{"compound": "amorphous In-Ga-Zn oxide (In:Ga:Zn = 3:1:2)", "system": "O atom (of a hydroxyl; neighbours Zn at 2.14 Å (which has 5 O), In at 2.15 Å (6 O), In at 2.57 Å (6 O); H at 0.979 Å; 0.98 Å from the defect) at interstitial H (charge +1; as a hydroxyl; nearest metals Zn at 2.4 Å, In at 2.5 Å, In at 2.7 Å, Ga at 3.0 Å and In at 3.0 Å)", "method": "r²SCAN", "remark": "not checked against measurements; a learned potential made the glass; without the cell's charged background, about 0.2 eV higher per unit of positive charge; with the core hole its sign may differ", "initial-state O 1s binding-energy shift (relative to its element's mean in the defect-free film) [eV]": 0.30, "initial-state O 1s binding-energy shift (relative to the same atom without the defect) [eV]": 1.01}
{"compound": "amorphous In-Ga-Zn oxide (In:Ga:Zn = 10:1:1)", "system": "O atom (bonded to 3 In; 3.95 Å from the defect) at interstitial H (charge -1; as a hydroxyl; nearest metals In at 2.6 Å, Ga at 2.7 Å, In at 2.7 Å, In at 2.7 Å and In at 2.8 Å)", "method": "r²SCAN", "remark": "not checked against measurements; a learned potential made the glass; it may ionize in a larger cell; metals trap two of the electrons, and in HSE06 such forms are almost never as stable as charge +1; without the cell's charged background, about 0.2 eV higher per unit of positive charge; with the core hole its sign may differ", "initial-state O 1s binding-energy shift (relative to its element's mean in the defect-free film) [eV]": -0.27, "initial-state O 1s binding-energy shift (relative to the same atom without the defect) [eV]": 0.10}
{"compound": "am-InGaZnO4", "system": "O atom (bonded to 2 Ga and 1 Zn; 3.67 Å from the defect) at an O vacancy (charge +2; the missing O was bonded to 2 In and 1 Zn; nearest metals In at 2.2 Å, Ga at 2.4 Å, Zn at 2.7 Å, Ga at 3.0 Å and In at 3.0 Å)", "method": "r²SCAN", "remark": "not checked against measurements; a learned potential made the glass; without the cell's charged background, about 0.2 eV higher per unit of positive charge; with the core hole its sign may differ", "initial-state O 1s binding-energy shift (relative to its element's mean in the defect-free film) [eV]": 0.20, "initial-state O 1s binding-energy shift (relative to the same atom without the defect) [eV]": -0.27}
{"compound": "amorphous In-Ga-Zn oxide (In:Ga:Zn = 3:1:1)", "system": "O atom (neighbours Zn at 1.96 Å (which has 4 O), Zn at 1.98 Å (5 O), Zn at 2.11 Å (4 O), In at 2.14 Å (5 O); 2.5 Å from the defect) at interstitial H (charge -1; as H on metal; nearest metals Ga at 1.7 Å, In at 1.8 Å, Zn at 2.7 Å, In at 3.2 Å and In at 3.3 Å)", "method": "r²SCAN", "remark": "not checked against measurements; a learned potential made the glass; usually not the lowest form at this charge; without the cell's charged background, about 0.2 eV higher per unit of positive charge; with the core hole its sign may differ", "initial-state O 1s binding-energy shift (relative to its element's mean in the defect-free film) [eV]": -0.50, "initial-state O 1s binding-energy shift (relative to the same atom without the defect) [eV]": -0.42}
{"compound": "amorphous oxide of Ga and Zn in the atomic ratio 1:1", "system": "O atom (bonded to 1 Ga and 3 Zn; 2.75 Å from the defect) at an O vacancy holding one H (charge -1; as H on metal; the missing O was bonded to 1 Ga and 3 Zn; nearest metals Ga at 1.5 Å, Zn at 1.7 Å, Zn at 1.8 Å, Zn at 2.0 Å and Ga at 3.3 Å)", "method": "r²SCAN", "remark": "not checked against measurements; a learned potential made the glass; metals trap two of the electrons, and in HSE06 such forms are almost never as stable as charge +1; without the cell's charged background, about 0.2 eV higher per unit of positive charge; with the core hole its sign may differ", "initial-state O 1s binding-energy shift (relative to its element's mean in the defect-free film) [eV]": 0.42, "initial-state O 1s binding-energy shift (relative to the same atom without the defect) [eV]": -0.04}
{"compound": "amorphous oxide of In and Zn in the atomic ratio 1:1", "system": "O atom (bonded to 3 In and 1 Zn; 3.45 Å from the defect) at an O vacancy (charge +2; the missing O was bonded to 1 In and 3 Zn; nearest metals Zn at 2.0 Å, Zn at 2.2 Å, Zn at 2.5 Å, In at 2.6 Å and Zn at 3.4 Å)", "method": "r²SCAN", "remark": "not checked against measurements; a learned potential made the glass; without the cell's charged background, about 0.2 eV higher per unit of positive charge; with the core hole its sign may differ", "initial-state O 1s binding-energy shift (relative to its element's mean in the defect-free film) [eV]": 0.77, "initial-state O 1s binding-energy shift (relative to the same atom without the defect) [eV]": 0.32}
{"compound": "non-crystalline In–Ga–Zn oxide with [In]:[Ga]:[Zn] = 4:1:1", "system": "O atom (bonded to 3 In and 1 Zn; 3.40 Å from the defect) at an O vacancy (charge 0; the missing O was bonded to 3 In and 1 Zn; nearest metals In at 1.7 Å, In at 2.1 Å, Zn at 2.3 Å, In at 2.4 Å and Zn at 3.3 Å)", "method": "r²SCAN", "remark": "not checked against measurements; a learned potential made the glass; it may ionize in a larger cell; with the core hole its sign may differ", "initial-state O 1s binding-energy shift (relative to its element's mean in the defect-free film) [eV]": -0.04, "initial-state O 1s binding-energy shift (relative to the same atom without the defect) [eV]": 0.11}
{"compound": "non-crystalline In–Ga–Zn oxide with [In]:[Ga]:[Zn] = 4:2:3", "system": "O atom (bonded to 4 In; 3.34 Å from the defect) at an O vacancy holding one H (charge +1; as H on metal; the missing O was bonded to 2 In and 2 Zn; nearest metals Zn at 1.8 Å, Zn at 1.9 Å, In at 2.0 Å, In at 2.6 Å and In at 3.7 Å)", "method": "r²SCAN", "remark": "not checked against measurements; a learned potential made the glass; without the cell's charged background, about 0.2 eV higher per unit of positive charge; with the core hole its sign may differ", "initial-state O 1s binding-energy shift (relative to its element's mean in the defect-free film) [eV]": 0.42, "initial-state O 1s binding-energy shift (relative to the same atom without the defect) [eV]": 0.01}
{"compound": "amorphous oxide of In and Ga in the atomic ratio 2:1", "system": "O atom (bonded to 1 In and 2 Ga; 2.90 Å from the defect) at an O vacancy (charge 0; the missing O was bonded to 1 In and 2 Ga; nearest metals In at 1.7 Å, Ga at 1.8 Å, Ga at 2.5 Å, Ga at 3.3 Å and In at 3.4 Å)", "method": "r²SCAN", "remark": "not checked against measurements; a learned potential made the glass; includes a lasting rearrangement of the glass; with the core hole its sign may differ", "initial-state O 1s binding-energy shift (relative to its element's mean in the defect-free film) [eV]": 0.08, "initial-state O 1s binding-energy shift (relative to the same atom without the defect) [eV]": 0.03}
{"compound": "non-crystalline In–Ga–Zn oxide with [In]:[Ga]:[Zn] = 5:1:6", "system": "O atom (bonded to 2 In and 1 Zn; 3.36 Å from the defect) at interstitial H (charge -1; as a hydroxyl; nearest metals Zn at 2.3 Å, Zn at 2.4 Å, Zn at 2.8 Å, Zn at 2.8 Å and In at 2.8 Å)", "method": "r²SCAN", "remark": "not checked against measurements; a learned potential made the glass; it may ionize in a larger cell; metals trap two of the electrons, and in HSE06 such forms are almost never as stable as charge +1; includes a lasting rearrangement of the glass; without the cell's charged background, about 0.2 eV higher per unit of positive charge; with the core hole its sign may differ", "initial-state O 1s binding-energy shift (relative to its element's mean in the defect-free film) [eV]": -0.79, "initial-state O 1s binding-energy shift (relative to the same atom without the defect) [eV]": 0.03}
{"compound": "non-crystalline In–Ga–Zn oxide with [In]:[Ga]:[Zn] = 1:4:1", "system": "O atom (bonded to 1 In and 2 Ga; 2.84 Å from the defect) at an O vacancy (charge 0; the missing O was bonded to 1 In and 2 Ga; nearest metals Ga at 1.6 Å, Ga at 1.7 Å, In at 2.0 Å, Ga at 3.0 Å and Ga at 3.3 Å)", "method": "r²SCAN", "remark": "not checked against measurements; a learned potential made the glass; with the core hole its sign may differ", "initial-state O 1s binding-energy shift (relative to its element's mean in the defect-free film) [eV]": 0.45, "initial-state O 1s binding-energy shift (relative to the same atom without the defect) [eV]": -0.10}
{"compound": "non-crystalline In–Ga–Zn oxide with [In]:[Ga]:[Zn] = 1:1:4", "system": "O atom (bonded to 1 In and 3 Zn; 2.93 Å from the defect) at an O vacancy holding one H (charge +1; as H on metal; the missing O was bonded to 4 Zn; nearest metals Zn at 2.1 Å, Zn at 2.3 Å, Zn at 2.4 Å, Zn at 2.6 Å and Zn at 3.3 Å)", "method": "r²SCAN", "remark": "not checked against measurements; a learned potential made the glass; includes a lasting rearrangement of the glass; without the cell's charged background, about 0.2 eV higher per unit of positive charge; with the core hole its sign may differ", "initial-state O 1s binding-energy shift (relative to its element's mean in the defect-free film) [eV]": 0.51, "initial-state O 1s binding-energy shift (relative to the same atom without the defect) [eV]": 0.07}
{"compound": "amorphous oxide of Ga and Zn in the atomic ratio 1:2", "system": "O atom (bonded to 2 Ga and 1 Zn; to 2 Ga and 2 Zn without the defect; 2.34 Å from the defect) at an O vacancy holding two H (charge 0; as two H on metals; the missing O was bonded to 1 Ga and 3 Zn; nearest metals Zn at 1.6 Å, Ga at 1.9 Å, Zn at 1.9 Å, Zn at 3.0 Å and Zn at 3.2 Å)", "method": "r²SCAN", "remark": "not checked against measurements; a learned potential made the glass; with the core hole its sign may differ", "initial-state O 1s binding-energy shift (relative to its element's mean in the defect-free film) [eV]": -0.51, "initial-state O 1s binding-energy shift (relative to the same atom without the defect) [eV]": -0.36}
{"compound": "non-crystalline In–Ga–Zn oxide with [In]:[Ga]:[Zn] = 2:1:2", "system": "O atom (bonded to 3 In and 1 Zn; 3.48 Å from the defect) at an O vacancy holding one H (charge +1; as H on metal; the missing O was bonded to 3 In; nearest metals In at 2.1 Å, In at 2.1 Å, In at 2.6 Å, In at 3.3 Å and Zn at 3.5 Å)", "method": "r²SCAN", "remark": "not checked against measurements; a learned potential made the glass; without the cell's charged background, about 0.2 eV higher per unit of positive charge; with the core hole its sign may differ", "initial-state O 1s binding-energy shift (relative to its element's mean in the defect-free film) [eV]": -0.08, "initial-state O 1s binding-energy shift (relative to the same atom without the defect) [eV]": 0.07}
{"compound": "amorphous In-Ga-Zn oxide (In:Ga:Zn = 1:2:1)", "system": "O atom (bonded to 1 In, 1 Ga and 2 Zn; 3.97 Å from the defect) at an O vacancy holding one H (charge +1; as H on metal; the missing O was bonded to 1 In, 1 Ga and 1 Zn; nearest metals Ga at 1.7 Å, Zn at 1.9 Å, In at 2.9 Å, Zn at 3.5 Å and Ga at 3.5 Å)", "method": "r²SCAN", "remark": "not checked against measurements; a learned potential made the glass; includes a lasting rearrangement of the glass; without the cell's charged background, about 0.2 eV higher per unit of positive charge; with the core hole its sign may differ", "initial-state O 1s binding-energy shift (relative to its element's mean in the defect-free film) [eV]": 0.33, "initial-state O 1s binding-energy shift (relative to the same atom without the defect) [eV]": 0.12}
{"compound": "amorphous oxide of In and Zn in the atomic ratio 1:3", "system": "O atom (bonded to 1 In and 3 Zn; 2.49 Å from the defect) at interstitial H (charge -1; as H on metal; nearest metals Zn at 1.6 Å, Zn at 1.8 Å, Zn at 1.8 Å, Zn at 2.5 Å and Zn at 3.3 Å)", "method": "r²SCAN", "remark": "not checked against measurements; a learned potential made the glass; usually not the lowest form at this charge; without the cell's charged background, about 0.2 eV higher per unit of positive charge; with the core hole its sign may differ", "initial-state O 1s binding-energy shift (relative to its element's mean in the defect-free film) [eV]": 0.01, "initial-state O 1s binding-energy shift (relative to the same atom without the defect) [eV]": -0.45}
{"compound": "amorphous oxide of In and Ga in the atomic ratio 1:2", "system": "O atom (bonded to 3 Ga; 2.45 Å from the defect) at an O vacancy holding two H (charge 0; as two H on metals; the missing O was bonded to 4 Ga; nearest metals Ga at 1.6 Å, Ga at 2.1 Å, Ga at 2.3 Å, Ga at 2.3 Å and Ga at 3.2 Å)", "method": "r²SCAN", "remark": "not checked against measurements; a learned potential made the glass; with the core hole its sign may differ", "initial-state O 1s binding-energy shift (relative to its element's mean in the defect-free film) [eV]": 0.37, "initial-state O 1s binding-energy shift (relative to the same atom without the defect) [eV]": 0.29}
{"compound": "non-crystalline In–Ga–Zn oxide with [In]:[Ga]:[Zn] = 2:1:1", "system": "O atom (bonded to 1 In, 2 Ga and 1 Zn; 2.52 Å from the defect) at an O vacancy holding one H (charge +1; as H on metal; the missing O was bonded to 2 Ga and 1 Zn; nearest metals Ga at 1.8 Å, Zn at 1.9 Å, Ga at 2.6 Å, Ga at 2.7 Å and Ga at 3.7 Å)", "method": "r²SCAN", "remark": "not checked against measurements; a learned potential made the glass; without the cell's charged background, about 0.2 eV higher per unit of positive charge; with the core hole its sign may differ", "initial-state O 1s binding-energy shift (relative to its element's mean in the defect-free film) [eV]": 0.43, "initial-state O 1s binding-energy shift (relative to the same atom without the defect) [eV]": 0.07}
{"compound": "amorphous Ga-Zn oxide (Ga:Zn = 2:1)", "system": "O atom (neighbours Ga at 1.79 Å (which has 4 O), Ga at 1.98 Å (5 O), Ga at 1.98 Å (5 O); 2.69 Å from the defect) at interstitial H (charge -1; as H on metal; nearest metals Ga at 1.7 Å, Ga at 1.8 Å, Ga at 3.2 Å, Ga at 3.3 Å and Ga at 3.6 Å)", "method": "r²SCAN", "remark": "not checked against measurements; a learned potential made the glass; usually not the lowest form at this charge; includes a lasting rearrangement of the glass; without the cell's charged background, about 0.2 eV higher per unit of positive charge; with the core hole its sign may differ", "initial-state O 1s binding-energy shift (relative to its element's mean in the defect-free film) [eV]": 0.11, "initial-state O 1s binding-energy shift (relative to the same atom without the defect) [eV]": -0.82}
{"compound": "non-crystalline In–Ga–Zn oxide with [In]:[Ga]:[Zn] = 5:1:3", "system": "O atom (bonded to 2 In, 1 Ga and 1 Zn; 2.83 Å from the defect) at an O vacancy holding two H (charge 0; as two H on metals; the missing O was bonded to 2 In and 1 Zn; nearest metals In at 2.1 Å, In at 2.1 Å, Zn at 2.2 Å, In at 3.2 Å and Zn at 3.2 Å)", "method": "r²SCAN", "remark": "not checked against measurements; a learned potential made the glass; with the core hole its sign may differ", "initial-state O 1s binding-energy shift (relative to its element's mean in the defect-free film) [eV]": 0.67, "initial-state O 1s binding-energy shift (relative to the same atom without the defect) [eV]": -0.05}
{"compound": "amorphous In-Ga oxide (In:Ga = 3:1)", "system": "O atom (bonded to 4 In; 3.75 Å from the defect) at an O vacancy holding two H (charge 0; as two H on metals; the missing O was bonded to 1 In and 2 Ga; nearest metals Ga at 1.8 Å, In at 2.2 Å, Ga at 2.5 Å, Ga at 2.9 Å and Ga at 3.5 Å)", "method": "r²SCAN", "remark": "not checked against measurements; a learned potential made the glass; with the core hole its sign may differ", "initial-state O 1s binding-energy shift (relative to its element's mean in the defect-free film) [eV]": -0.21, "initial-state O 1s binding-energy shift (relative to the same atom without the defect) [eV]": 0.07}
{"compound": "amorphous oxide of Ga and Zn in the atomic ratio 5:1", "system": "O atom (bonded to 3 Ga; 2.64 Å from the defect) at an O vacancy (charge +2; the missing O was bonded to 1 Ga and 2 Zn; nearest metals Ga at 2.3 Å, Zn at 2.9 Å, Ga at 2.9 Å, Zn at 2.9 Å and Ga at 3.3 Å)", "method": "r²SCAN", "remark": "not checked against measurements; a learned potential made the glass; without the cell's charged background, about 0.2 eV higher per unit of positive charge; with the core hole its sign may differ", "initial-state O 1s binding-energy shift (relative to its element's mean in the defect-free film) [eV]": 0.39, "initial-state O 1s binding-energy shift (relative to the same atom without the defect) [eV]": 0.38}